DFT results

Formula & Symmetry & Theory & a [Å] & Lattice parameter b [Å] & Length of lattice vector c [Å] \\
\hline
B1 Ni1 Zr1 & Pmmn, no. 59 & PBE & 3.419 & 17.72 & 6.113 \\